Simulation summary

We ran SOGGA on the neutral N vacancy (site 2 of 4) in Nb2Ti3CN4 (space group I4mm) (relative to the pure elements, supercell of 50 atoms) (remark: doubtful: it includes the strain energy of another functional's geometry) and found that its E_form is 2.72 eV.
We ran r²SCAN on a neutral W-on-Se antisite (site 3 of 7) in W2Re2SSe7 (space group P1) (24-atom cell, from the pure elements) (remark: doubtful: it includes the strain energy of another functional's geometry) and found that its E_form is 4.78 eV.
When hexagonal Mn3Sn (space group P63/mmc) is calculated with PBEsol+DMFT, the maximum long-time d-shell magnetic moment in the paramagnetic phase is 3.481 μB and the largest equal-time local magnetic moment of any d shell is 3.640 μB.
When the (010) PBr5 surface (space group Pbcm) (film 8.8 angstroms in thickness) is calculated with PBEsol+D3, the computed smallest valence-to-conduction band gap at the same k-point is 1.992 eV.